DFT results

r2SCAN+SOC run on AcI2Br (Cmcm) finished: VB spin splitting = 0.00 meV, valence-band spin-splitting coefficient α = 0.00 eV Å, spin splitting Δ_CB = 0.00 meV, spin-splitting parameter α of the conduction band = 0.00 eV Å
r2SCAN+SOC run on Zn2Ni3O8 (P63mc) finished: VB spin splitting = 0.00 meV, spin splitting Δ_CB = 0.00 meV
r2SCAN+SOC run on monoclinic yttrium dititanate (No. 4) finished: VB spin splitting = 0.00 meV, spin splitting Δ_CB = 1 meV
r2SCAN+SOC run on RbAgZrSe3 (P21/m) finished: VB spin splitting = 0.00 meV, valence-band spin-splitting coefficient α = 0.00 eV Å, spin splitting Δ_CB = 0.00 meV, spin-splitting parameter α of the conduction band = 0.00 eV Å
r2SCAN+SOC run on TlInO2 (R-3m) finished: VB spin splitting = 0.00 meV, valence-band spin-splitting coefficient α = 0.00 eV Å, spin splitting Δ_CB = 0.00 meV, spin-splitting parameter α of the conduction band = 0.00 eV Å
r2SCAN+SOC run on cubic Au1 Ba1 Bi1 Ca1 (No. 216) finished: VB spin splitting = 160 meV, valence-band spin-splitting coefficient α = 2.2 eV Å, spin splitting Δ_CB = 3 meV
r2SCAN+SOC run on triclinic C16H17NO3S (No. 2) finished: VB spin splitting = 0.00 meV, valence-band spin-splitting coefficient α = 0.00 eV Å, spin splitting Δ_CB = 0.00 meV, spin-splitting parameter α of the conduction band = 0.00 eV Å
r2SCAN+SOC run on orthorhombic dirubidium peroxide (No. 64) finished: VB spin splitting = 0.00 meV, valence-band spin-splitting coefficient α = 0.00 eV Å, spin splitting Δ_CB = 0.00 meV, spin-splitting parameter α of the conduction band = 0.00 eV Å
r2SCAN+SOC run on monoclinic Br6 Cd1 Cl2 Sr3 (No. 12) finished: VB spin splitting = 0.00 meV, valence-band spin-splitting coefficient α = 0.00 eV Å, spin splitting Δ_CB = 0.00 meV, spin-splitting parameter α of the conduction band = 0.00 eV Å
r2SCAN+SOC run on tetragonal Al1 Ga1 K2 Te4 (No. 82) finished: VB spin splitting = 24 meV, valence-band spin-splitting coefficient α = 0.36 eV Å, spin splitting Δ_CB = 37 meV, spin-splitting parameter α of the conduction band = 0.17 eV Å
r2SCAN+SOC run on monoclinic Ca1 Ge1 Se2 (No. 11) finished: VB spin splitting = 0.00 meV, valence-band spin-splitting coefficient α = 0.00 eV Å, spin splitting Δ_CB = 0.00 meV, spin-splitting parameter α of the conduction band = 0.00 eV Å
r2SCAN+SOC run on C4H8N6O2 (P21/c) finished: VB spin splitting = 0.00 meV, valence-band spin-splitting coefficient α = 0.00 eV Å, spin splitting Δ_CB = 0.00 meV, spin-splitting parameter α of the conduction band = 0.00 eV Å